Computed values

tetragonal Mg1 Ni4 Pt4 (No. 139) by r²SCAN (remark: doubtful) -> G_H 86.31 GPa, Young's modulus E in the Hill approximation 225.5 GPa, elastic tensor component C11 304.6 GPa, elastic tensor component C12 100.9 GPa, elastic tensor component C13 165.6 GPa, elastic tensor component C33 279.9 GPa